Calculated properties

According to r²SCAN+rVV10, a C atom (bonded to 3 H and C; one of 3 alike) of gaseous (tert-butyl)arsine (AsH2(tBu)) (free molecule) has a min. C-H bond distance of 1.09 angstrom, a longest C-H bond distance of 1.10 angstrom and a C–C bond length of 1.53 angstrom.
According to r²SCAN+rVV10, a C atom (in C6H18HfN3; bonded to 3 H and N; C-N 1.45 Å; one of 5 alike) of the adsorbed product of the step O-H* + Hf(NMe2)4 → O-Hf(NMe2)3* + HNMe2 on am-InGaZnO4 with a surface OH concentration of 6.9 per nm² (areal coverage of 0.86 per square nanometer) (remark: one small patch, and a learned potential made the glass; the surface is metastable, as it has a lower form; the product may have lower forms) has a min. C-H bond distance of 1.09 angstrom, a longest C-H bond distance of 1.11 angstrom and a z coordinate relative to the highest non-hydrogen atom of the slab without adsorbate of 0.0 angstrom.
At the r²SCAN+rVV10 level, a C atom (bonded to 3 H and N; one of 2 alike) of intact adsorbed HNMe2 on bare (110) face of RuAl (areal coverage of 1.00 per square nanometer) shows a min. C-H bond distance of 1.09 angstrom, a longest C-H bond distance of 1.10 angstrom, a r(C-N) of 1.48 angstrom and a z coordinate relative to the highest non-hydrogen atom of the slab without adsorbate of 3.1 angstrom.
At the r²SCAN+rVV10 level, a C atom (bonded to 3 H and C) of intact adsorbed BuNH2 on O-covered Mo(110) (0.50 ML, threefold sites, 2×1) (areal coverage of 0.89 per square nanometer) shows a min. C-H bond distance of 1.09 angstrom, a longest C-H bond distance of 1.10 angstrom, a C–C bond length of 1.52 angstrom and a z coordinate relative to the highest non-hydrogen atom of the slab without adsorbate of 2.8 angstrom.
According to r²SCAN+rVV10, a C atom (bonded to 3 H and N; one of 2 alike) of intact adsorbed HNMe2 on bare C54-TiSi2(001) (coverage 0.64 per nm²) (remark: the thin slab distorts; the surface is metastable, as it has a lower form) has a min. C-H bond distance of 1.09 angstrom, a longest C-H bond distance of 1.10 angstrom, a r(C-N) of 1.48 angstrom and a z coordinate relative to the highest non-hydrogen atom of the slab without adsorbate of 3.1 angstrom.
According to r²SCAN+rVV10, a C atom (in C3H9HfNO; bonded to 3 H and C) of the adsorbed product of the step (O)2Hf(NEtMe)2* + H2O → (O)2Hf(NEtMe)(OH)* + HNEtMe (earlier: Hf(NEtMe)4 binds at O-H and loses NEtMe as HNEtMe, then the grafted group loses NEtMe as HNEtMe to another O-H) on HfO2(-111) (monoclinic, hydroxylated, 2.3 terminal OH nm⁻² + 2.3 bridging OH nm⁻²) (areal coverage of 0.76 per square nanometer) (remark: the product may have lower forms) has a min. C-H bond distance of 1.09 angstrom, a longest C-H bond distance of 1.10 angstrom, a C–C bond length of 1.52 angstrom and a z coordinate relative to the highest non-hydrogen atom of the slab without adsorbate of 2.1 angstrom.
At the r²SCAN+rVV10 level, a C atom (in C4H13N2Si; bonded to 3 H and N; one of 4 alike) of the adsorbed product of the step O-H* + SiH(NMe2)3 → O-SiH(NMe2)2* + HNMe2 on hydroxylated α-Al2O3(0001) termination with 15.3 μ-OH/nm² (areal coverage of 0.73 per square nanometer) (remark: the product may have lower forms) shows a min. C-H bond distance of 1.09 angstrom, a longest C-H bond distance of 1.10 angstrom, a r(C-N) of 1.46 angstrom and a z coordinate relative to the highest non-hydrogen atom of the slab without adsorbate of 3.1 angstrom.
According to r²SCAN+rVV10, a C atom (bonded to 3 H and N; C-N 1.38 Å) of intact adsorbed SiMe3(NMe2) on O-covered Ir(111) (0.25 ML, fcc sites, 2×2) (areal coverage of 0.98 per square nanometer) (remark: at best metastable, as a reacted form is lower) has a min. C-H bond distance of 1.09 angstrom, a longest C-H bond distance of 1.24 angstrom and a z coordinate relative to the highest non-hydrogen atom of the slab without adsorbate of 1.8 angstrom.
At the r²SCAN+rVV10 level, a C atom (in a molecule with no bond to the surface; bonded to 3 H and N; one of 6 alike) of intact adsorbed SiH(NMe2)3 on (101) surface of α-cristobalite SiO2 with a single-silanol density of 4.9 nm⁻² (areal coverage of 0.61 per square nanometer) shows a min. C-H bond distance of 1.09 angstrom, a longest C-H bond distance of 1.10 angstrom, a r(C-N) of 1.45 angstrom and a z coordinate relative to the highest non-hydrogen atom of the slab without adsorbate of 1.6 angstrom.
According to r²SCAN+rVV10, a C atom (in C4H15HfN4; bonded to 3 H and N; one of 4 alike) of the adsorbed product of the step N-Hf(NMe2)3* + N2H4 → N-Hf(NMe2)2(NHNH2)* + HNMe2 (earlier: Hf(NMe2)4 binds at N-H and loses NMe2 as HNMe2) on (0001)-oriented β-Si3N4 with surface concentrations of 6.0 × 10¹⁴ NH2/cm² and 6.0 × 10¹⁴ NH/cm² (areal coverage of 0.67 per square nanometer) (remark: the product may have lower forms) has a min. C-H bond distance of 1.09 angstrom, a longest C-H bond distance of 1.11 angstrom, a r(C-N) of 1.45 angstrom and a z coordinate relative to the highest non-hydrogen atom of the slab without adsorbate of 2.9 angstrom.
At the r²SCAN+rVV10 level, a C atom (bonded to 3 H and N; 1.9 Å above the adsorbate-free surface's top heavy atom; one of 7 alike) of intact adsorbed Sn(NMe2)4 on O(2×2)/Ru(0001) surface with hcp-site O at 1/4 ML coverage (areal coverage of 0.99 per square nanometer) (remark: at best metastable, as a reacted form is lower; a bond of the surface opens) shows a min. C-H bond distance of 1.09 angstrom, a longest C-H bond distance of 1.10 angstrom and a r(C-N) of 1.46 angstrom.
At the r²SCAN+rVV10 level, a C atom (in C6H15NSi; bonded to 2 H and C, and to 2 W of the surface) of reacted SiH3(NiPr2) (split into C6H16NSi (on W) and H (on W)) on bare W(110) (coverage 0.88 per nm²) (remark: other products may be lower) shows a min. C-H bond distance of 1.10 angstrom, a longest C-H bond distance of 1.15 angstrom, a C–C bond length of 1.54 angstrom, a shortest C(adsorbate)–W(surface) bond length of 2.29 angstrom, a longest C–W(surf) bond length of 2.43 angstrom and a z coordinate relative to the highest non-hydrogen atom of the slab without adsorbate of 2.0 angstrom.
According to r²SCAN+rVV10, a C atom (in C3H7O; bonded to 3 H and C; C-C 1.54 Å) of reacted iPrOH (split into C3H7O (on Al) and H (on N)) on bare (10-10) face of AlN (areal coverage of 1.08 per square nanometer) (remark: other products may be lower) has a min. C-H bond distance of 1.09 angstrom, a longest C-H bond distance of 1.11 angstrom and a z coordinate relative to the highest non-hydrogen atom of the slab without adsorbate of 2.4 angstrom.
At the r²SCAN+rVV10 level, a C atom (bonded to 3 H and C; one of 2 alike) of intact adsorbed ZnEt2 on pristine Al(111) (areal coverage of 0.91 per square nanometer) (remark: at best metastable, as a reacted form is lower) shows a min. C-H bond distance of 1.09 angstrom, a longest C-H bond distance of 1.10 angstrom, a C–C bond length of 1.52 angstrom and a z coordinate relative to the highest non-hydrogen atom of the slab without adsorbate of 3.8 angstrom.
According to r²SCAN+rVV10, a C atom (in C8H24N4Ta; bonded to 3 H and N; one of 8 alike) of reacted Ta(NMe2)5 (split into C6H18N3Ta (on Si) and 2 × C2H6N (on Si)) on clean (100) surface of silicon with p(2×2) ordering of buckled dimers (areal coverage of 0.85 per square nanometer) (remark: other products may be lower) has a min. C-H bond distance of 1.09 angstrom, a longest C-H bond distance of 1.10 angstrom, a r(C-N) of 1.45 angstrom and a z coordinate relative to the highest non-hydrogen atom of the slab without adsorbate of 3.4 angstrom.
According to r²SCAN+rVV10, a C atom (in C3H5O2; bonded to 2 H and 2 C) of reacted EtCOOH (split into C3H5O2 (on Zr) and H (on O)) on hydroxylated monoclinic ZrO2(-111), with 4.5 bridging OH per nm² (coverage 0.75 per nm²) (remark: other products may be lower) has a min. C-H bond distance of 1.09 angstrom, a longest C-H bond distance of 1.10 angstrom, a shortest C–C bond length of 1.51 angstrom, a length of the longest carbon–carbon bond of 1.52 angstrom and a z coordinate relative to the highest non-hydrogen atom of the slab without adsorbate of 2.1 angstrom.
According to r²SCAN+rVV10, a C atom (bonded to 2 H, N and C; one of 4 alike) of intact adsorbed Zr(NEtMe)4 on bare MgO(100) (coverage 0.71 per nm²) has a min. C-H bond distance of 1.09 angstrom, a longest C-H bond distance of 1.10 angstrom, a r(C-N) of 1.47 angstrom, a C–C bond length of 1.53 angstrom and a z coordinate relative to the highest non-hydrogen atom of the slab without adsorbate of 3.4 angstrom.
At the r²SCAN+rVV10 level, a C atom (bonded to 3 H and N; C-N 1.49 Å; one of 8 alike) of intact adsorbed Ta(NMe2)5 on bare CoSi2(111), ending in a Si-Co-Si trilayer (coverage 0.91 per nm²) (remark: at best metastable, as a reacted form is lower) shows a min. C-H bond distance of 1.08 angstrom, a longest C-H bond distance of 1.09 angstrom and a z coordinate relative to the highest non-hydrogen atom of the slab without adsorbate of 2.6 angstrom.
According to r²SCAN+rVV10, a C atom (bonded to 3 H and C; one of 2 alike) of intact adsorbed iPrOH on bare Rh(111) (coverage 1.01 per nm²) has a min. C-H bond distance of 1.09 angstrom, a longest C-H bond distance of 1.10 angstrom, a C–C bond length of 1.51 angstrom and a z coordinate relative to the highest non-hydrogen atom of the slab without adsorbate of 3.3 angstrom.
At the r²SCAN+rVV10 level, a C atom (bonded to 3 H and N; C-N 1.48 Å; one of 5 alike) of intact adsorbed Al(NMe2)3 on bare (110) face of NiAl (areal coverage of 1.08 per square nanometer) shows a min. C-H bond distance of 1.09 angstrom, a longest C-H bond distance of 1.10 angstrom and a z coordinate relative to the highest non-hydrogen atom of the slab without adsorbate of 3.0 angstrom.
According to r²SCAN+rVV10, a C atom (bonded to 2 H, N and C; C-N 1.46 Å, C-C 1.54 Å) of gaseous bis(1-dimethylamino-2-methyl-2-propoxo)germanium (Ge(dmamp)2) (isolated molecule) has a min. C-H bond distance of 1.09 angstrom and a longest C-H bond distance of 1.10 angstrom.
At the r²SCAN+rVV10 level, a C atom (in C2H5S; bonded to 3 H and C) of the adsorbed product of the step EtSH → SEt* + H* (EtSH dissociates at a bond to H) on pristine Cu(111) (areal coverage of 1.14 per square nanometer) (remark: the product may have lower forms) shows a min. C-H bond distance of 1.09 angstrom, a longest C-H bond distance of 1.10 angstrom, a C–C bond length of 1.51 angstrom and a z coordinate relative to the highest non-hydrogen atom of the slab without adsorbate of 3.4 angstrom.